MgCdS2 (space group R3m); HSE; electronic part of the relative permittivity (ε_el): 4.40; optical index n: 2.10; birefringence: 0.007; optical reflectivity at photon energies below E_g: 0.126; α_e: 12.2 Å³ per formula unit
rhombohedral NiIn2GeO6 (space group R3); HSE; electronic part of the relative permittivity (ε_el): 4.17; optical index n: 2.04; birefringence: 0.051; optical reflectivity at photon energies below E_g: 0.117; α_e: 13.5 Å³ per formula unit
monoclinic LiDyW2O8 (space group P2/c); HSE; electronic part of the relative permittivity (ε_el): 3.86; optical index n: 1.97; birefringence: 0.068; optical reflectivity at photon energies below E_g: 0.106; α_e: 16.9 Å³ per formula unit
BaCo2(PO4)2 (space group P-3); HSE; electronic part of the relative permittivity (ε_el): 2.60; optical index n: 1.61; birefringence: 0.004; optical reflectivity at photon energies below E_g: 0.055; α_e: 16.6 Å³ per formula unit
Gd2B4O9 (space group P-1); r2SCAN and HSE06; electronic part of the relative permittivity (ε_el): 3.36; lattice contribution to the permittivity ε_latt: 7.87; optical index n: 1.83; birefringence: 0.040; optical reflectivity at photon energies below E_g: 0.086; α_e: 14.9 Å³ per formula unit
monoclinic Na(C2H5O2N)(NO3) (space group Cc); r²SCAN; electronic part of the relative permittivity (ε_el): 2.27; lattice contribution to the permittivity ε_latt: 3.53; optical index n: 1.51; birefringence: 0.139; optical reflectivity at photon energies below E_g: 0.041; α_e: 10.5 Å³ per formula unit
tetragonal K2MgB4N4H20 (space group I41/a); HSE; electronic part of the relative permittivity (ε_el): 2.33; optical index n: 1.53; birefringence: 0.004; optical reflectivity at photon energies below E_g: 0.043; α_e: 22.3 Å³ per formula unit
orthorhombic Mg2NiO4 (space group Imma); r2SCAN+U; electronic part of the relative permittivity (ε_el): 5.40; lattice contribution to the permittivity ε_latt: 4.42; optical index n: 2.32; birefringence: 0.630; optical reflectivity at photon energies below E_g: 0.159; α_e: 9.96 Å³ per formula unit
Ca3SbAs (space group Pmmn); HSE; electronic part of the relative permittivity (ε_el): 8.20; optical index n: 2.86; birefringence: 0.093; optical reflectivity at photon energies below E_g: 0.233; α_e: 25.0 Å³ per formula unit
diaboleite (Pb2Cu(OH)4Cl2); HSE; electronic part of the relative permittivity (ε_el): 3.63; optical index n: 1.91; birefringence: 0.116; optical reflectivity at photon energies below E_g: 0.097; α_e: 20.7 Å³ per formula unit [observed: refractive index = 1.98 (diaboleite, single crystal)]
orthorhombic LuFeO3; r2SCAN+U and HSE06; electronic part of the relative permittivity (ε_el): 5.00; lattice contribution to the permittivity ε_latt: 19.3; optical index n: 2.24; birefringence: 0.059; optical reflectivity at photon energies below E_g: 0.146; α_e: 7.48 Å³ per formula unit
orthorhombic MgMnHfS4 (space group Imma); HSE; electronic part of the relative permittivity (ε_el): 5.76; optical index n: 2.40; birefringence: 0.197; optical reflectivity at photon energies below E_g: 0.170; α_e: 21.9 Å³ per formula unit
monoclinic Sr3WO6 (space group C2/m); HSE; electronic part of the relative permittivity (ε_el): 3.73; optical index n: 1.93; birefringence: 0.012; optical reflectivity at photon energies below E_g: 0.101; α_e: 16.9 Å³ per formula unit
rhombohedral AgSn(SO4)2 (space group R-3); HSE; electronic part of the relative permittivity (ε_el): 3.46; optical index n: 1.86; birefringence: 0.002; optical reflectivity at photon energies below E_g: 0.090; α_e: 16.3 Å³ per formula unit
tetragonal Ba2SrMoO6 (space group I4/m); HSE; electronic part of the relative permittivity (ε_el): 4.14; optical index n: 2.03; birefringence: 0.019; optical reflectivity at photon energies below E_g: 0.116; α_e: 19.2 Å³ per formula unit
orthorhombic SrZnOSe (space group Cmc21); HSE; electronic part of the relative permittivity (ε_el): 4.41; optical index n: 2.10; birefringence: 0.175; optical reflectivity at photon energies below E_g: 0.126; α_e: 10.7 Å³ per formula unit
orthorhombic Si2ON2 (space group Cmc21); HSE; electronic part of the relative permittivity (ε_el): 3.14; optical index n: 1.77; birefringence: 0.103; optical reflectivity at photon energies below E_g: 0.077; α_e: 5.89 Å³ per formula unit [observed: refractive index = 1.855 (sinoite, at 589 nm, greatest principal value)]
Rb4Mg3H10 (space group Cmce); HSE; electronic part of the relative permittivity (ε_el): 2.97; optical index n: 1.72; birefringence: 0.017; optical reflectivity at photon energies below E_g: 0.070; α_e: 26.8 Å³ per formula unit
orthorhombic Sr2CuO3 (space group Immm); HSE; electronic part of the relative permittivity (ε_el): 4.17; optical index n: 2.04; birefringence: 0.333; optical reflectivity at photon energies below E_g: 0.117; α_e: 10.7 Å³ per formula unit
Li2ZnI4 (space group Pnma); r2SCAN and r2SCAN+rVV10; electronic part of the relative permittivity (ε_el): 3.98; lattice contribution to the permittivity ε_latt: 4.75; optical index n: 2.00; birefringence: 0.055; optical reflectivity at photon energies below E_g: 0.110; α_e: 25.8 Å³ per formula unit
triclinic MgGaAlTeSe3 (space group P1); HSE; electronic part of the relative permittivity (ε_el): 5.78; optical index n: 2.40; birefringence: 0.058; optical reflectivity at photon energies below E_g: 0.170; α_e: 27.5 Å³ per formula unit
orthorhombic BaPr2NiO5 (space group Immm); HSE; electronic part of the relative permittivity (ε_el): 4.25; optical index n: 2.06; birefringence: 0.047; optical reflectivity at photon energies below E_g: 0.120; α_e: 16.9 Å³ per formula unit
Ga3AlP4 (space group P-43m); r²SCAN; electronic part of the relative permittivity (ε_el): 8.84; lattice contribution to the permittivity ε_latt: 2.08; optical index n: 2.97; birefringence: 0.000; optical reflectivity at photon energies below E_g: 0.247; α_e: 28.1 Å³ per formula unit
AgZn2GaO4 (space group I-42m); HSE; electronic part of the relative permittivity (ε_el): 4.01; optical index n: 2.00; birefringence: 0.027; optical reflectivity at photon energies below E_g: 0.111; α_e: 12.0 Å³ per formula unit